SnZr₄C₂Se in No. 187 by DFT (r2SCAN) → volume 17 Å³/atom
AgF₂ in No. 60, (010) surface, slab thickness = 10.6 Å by hybrid DFT (HSE06) (remark: doubtful: it includes the strain energy of another functional's geometry) → surface energy 0.8 J/m2
B2 RuV in No. 221, point defect Mo_{Ru}, site fraction 1/16 by hybrid DFT (HSE06) → substitution energy -1.2 eV
Ru5Co2 in R-3m by DFT (PBEsol) → lattice constant a 2.635 Å, lattice constant c 44.30 Å
Hg3S2Se in Cmc21, (010) surface, 3.6 Å film by HISS+SOC → ionization potential 6.1 eV
CoSc₂Mg in No. 123 by HISS → calculated band gap 0.0 eV
Al₅Ir₄Nb in No. 123 by rev-vdW-DF2 (remark: doubtful: it includes the strain energy of another functional's geometry) → formation energy -0.8 eV/atom
Y₈Ca in No. 139, (110) surface, slab thickness = 15.0 Å by DFT-LDA → work function 2.2 eV
Au₂CaGe₂ in No. 139 by DFT (PBEsol) → density of states within about 0.4 eV of the Fermi level 0.316 states/eV per atom
VSiO₃, (001) thin film, around 10 Å in thickness, indices relative to the ordered structure's axes, outermost O exchanged for S by hybrid DFT (HSE06) → ionization potential 4.5 eV
ordered GaP₀.₂₅As₀.₅Sb₀.₂₅ in No. 6, point defect Si_{As} (site 1 of 2), site fraction 1/8 by PET-OMat-S (machine-learned potential) → substitution energy 1.0 eV
Al₃CrZn₂O₈ in No. 166, neutral point defect Al_{Zn}, 28 atoms per supercell by hybrid DFT (HSE06) (remark: doubtful: the moment doesn't fit the electron count, so bands are partly filled on this k-mesh) → calculated widest gap near the Fermi level 3.588 eV, calculated gap between filled and empty levels 0.000 eV, net spin moment of the cell 6.75 μB, largest spin moment on one atom 3.410 μB
FeRh4AuGa2 in P4/mmm, neutral Au vacancy, 32-atom cell by hybrid DFT (HSE06) → density of states within about 0.4 eV of the Fermi level 0.350 states/eV per atom, spin polarisation near the Fermi level -18.50 %, net spin moment of the cell 21.68 μB, largest spin moment on one atom 3.640 μB
Bi₂Pd₄Ba in No. 136 by HISS → density of states within about 0.4 eV of the Fermi level 0.389 states/eV per atom
Ti₃CoCu₂S₈ in No. 166, point defect Br_{S} (next to 1 Cu and 3 Ti), site fraction 1/16 by DFT (PBEsol) → substitution energy 0.4 eV
Cu₂P in No. 225 by MACE-MPA-0 (machine-learned potential) → lowest optical phonon at the zone centre (negative if imaginary) 135.2 cm⁻¹
Co4ZnAl5 in P4/mmm by MACE-MPA-0 (machine-learned potential) → bulk modulus 130 GPa
PH4Br in P4/nmm, sheet, 3 layers by HISS → ionization potential 8.3 eV
Ni₃Pt₃Ge₄ in No. 38, neutral point defect V_{Ni} (9-fold site), 30 atoms per supercell by DFT (r2SCAN) → mean outward shift of the defect site's first shell of neighbours -0.036 Å, largest shift of a host atom 0.058 Å
Rh₅VSc₂B₂ in No. 127, neutral point defect Sc_{Rh} (14-fold site), 40 atoms per supercell by DFT (PBEsol) → density of states within about 0.4 eV of the Fermi level 0.619 states/eV per atom, spin polarisation near the Fermi level 17.59 %, net spin moment of the cell 2.205 μB, largest spin moment on one atom 0.703 μB
FeCo3B4 in Cm by DFT (r2SCAN) → calculated band gap 0.0 eV
AlInNSb in No. 156 by DFT-LDA → density of states within about 0.4 eV of the Fermi level 0.166 states/eV per atom
Ga₆IrBa in No. 123, neutral point defect Ga_{Ir}, vs. pure elements, 32 atoms/cell by PET-MAD-S 1.6 (machine-learned potential) → formation energy 1.1 eV
Bi₂SnCd in No. 122 by PET-MAD-S 1.6 (machine-learned potential) → elastic constant C44 19.61 GPa, Poisson's ratio (Hill average) 0.331, longitudinal speed of sound in a polycrystal 2.835 km/s, transverse speed of sound in a polycrystal 1.426 km/s, elastic Debye temperature 141.3 K